Compound & Symmetry & System & Functional & Remark & Result \\
\hline
monoclinic ZrWVN2 & Cc & - & MACE-MPA-0 (machine-learned potential) & - & formation enthalpy -0.88 eV atom⁻¹ \\
KRbTl2O2 & Cm & -0.8% biaxial strain in the (010) plane & r2SCAN+D3(BJ) & - & lowest Γ-point phonon frequency excluding acoustic modes (imaginary reported as negative) 53.32 1/cm; ⟨ε_∞⟩ 4.642; direction-averaged n(0) 2.155 \\
Sn2Pb9Si & P3m1 & - & HSE06 & - & formation enthalpy 0.27 eV atom⁻¹ \\
monoclinic HfNb2Se5Te & Cm & - & rVV10 & - & lowest Γ-point phonon frequency excluding acoustic modes (imaginary reported as negative) 47.16 1/cm \\
tetragonal NiMgS2 & P-4m2 & - & HSE06 & doubtful: it includes the strain energy of another functional's geometry & formation enthalpy -0.72 eV atom⁻¹ \\
hexagonal Hg3SeTe2 & P63mc & - & HSE06 & - & computed E_gap 0.00 eV \\
kesterite CZTSe & - & [110]–[001] shear strain: +3% & PET-OMAD-S+D3(BJ) (machine-learned potential) & - & strain energy per atom 2.124 meV atom⁻¹; shear component of the stress tensor 1.037 GPa \\
rhombohedral SbAsN6 & R3 & uniaxial strain ε = +0.5% along [11-20] & EV93 & doubtful & ⟨ε_∞⟩ 9.123; direction-averaged n(0) 3.020 \\
rhombohedral Ge2Sc2S2Te3 & R3m & - & rVV10 & doubtful: two programs disagree under rVV10 & reciprocal of the direction-averaged inverse hole effective mass 1.418 m₀ \\
monoclinic Mg2CdZnSeS3 & Pm & - & HSE06 & - & formation enthalpy -1.15 eV atom⁻¹ \\
tetragonal TiVAl2 & P4/mmm & - & PBEsol & - & formation enthalpy -0.30 eV atom⁻¹ \\
monoclinic K2PbBr4 & C2/m & - & rev-vdW-DF2 & doubtful: it relaxed to a cell whose proportions differ from the given one's by over 8% & transverse sound velocity v_t of the polycrystalline aggregate 1.272 km s⁻¹; Debye temperature from elastic constants 128.3 K \\
Y3RuNi2 & P4/mmm & - & r2SCAN+rVV10 & - & cell volume per atom 19.0 Å³/atom \\
hexagonal CuIn & P63/mmc & - & r2SCAN+D3(BJ) & - & density of states within about 0.2 eV of the Fermi energy 0.426 states/eV per atom; ⟨v_F⟩ 10.43 10⁵ m/s \\
half-Heusler LiCdP & F-43m & - & r²SCAN & - & cell volume per atom 18.9 Å³/atom \\
AgAuGa2Se4 & I-4 & - & HSE06 & - & computed min. direct gap 0.787 eV; reciprocal of the direction-averaged inverse hole effective mass 0.207 m₀ \\
monoclinic Ru2RhNi & P2/m & - & HSE06 & - & ⟨v_F⟩ 4.859 10⁵ m/s \\
tetragonal SrZn2GaGe & I4mm & - & HSE06 & - & formation enthalpy -0.41 eV atom⁻¹ \\
monoclinic HfZr2Ti6CN2 & Cm & - & HSE06 & - & density of states within about 0.4 eV of the Fermi energy 0.452 states/eV per atom; Zr3Ti6CN2–Hf3Ti6CN2 mixing energy (C2/m endmembers as reference) -0.899 meV atom⁻¹ \\
Sr2Au3Ge & R-3m & -0.75% biaxial strain in the (0001) plane & MACE-MPA-0 (machine-learned potential) & - & strain energy per atom 0.512 meV atom⁻¹; ⟨σ_∥⟩ (tension positive) -0.469 GPa \\
hexagonal Sc3Rh3Ge2Si & P-62m & - & vdW-DF2 & doubtful: it includes the strain energy of another functional's geometry & formation enthalpy -0.84 eV atom⁻¹ \\
rhombohedral MgCdZn5Se7 & R3m & - & PBEsol & - & cell volume per atom 23.6 Å³/atom \\
tetragonal YLuV2O8 & I-4 & - & AM05 & - & electron band mass 2.45 m₀ \\
hexagonal KYPo2 & P63/mmc & - & r2SCANh & - & computed E_gap 1.97 eV \\
Ba & Cmcm & - & PBEsol & without LO-TO splitting & highest Γ-point phonon frequency 80 1/cm \\
CrMoSi3C5 & R3m & - & r²SCAN & without LO-TO splitting & highest Γ-point phonon frequency 806 1/cm \\
orthorhombic Ti4ZnCoN2 & Amm2 & under biaxial strain of -1.2% in the (010) plane & LDA & - & computed E_gap 0.00 eV \\
tetragonal Ga4AsPSb2 & I-4 & uniaxial strain ε = +1.5% along [100] & B3LYP & without LO-TO splitting & highest Γ-point phonon frequency 318 1/cm \\
orthorhombic Cs2TlCl3 & Immm & - & LDA & - & cell volume per atom 35.6 Å³/atom \\
tetragonal BeCu2Br4 & I-42m & - & HSE06 & - & computed E_gap 3.59 eV \\
orthorhombic Eu2Ag2Al & Immm & - & PBEsol & - & formation enthalpy -0.34 eV atom⁻¹ \\
tetragonal In4P2AsSb & I-4 & - & PET-OMat-S (machine-learned potential) & - & G_VRH 26.48 GPa; Young's modulus E in the Hill approximation 67.24 GPa; elastic tensor component C11 72.10 GPa; elastic tensor component C12 36.53 GPa; elastic tensor component C13 37.30 GPa; elastic tensor component C33 71.12 GPa \\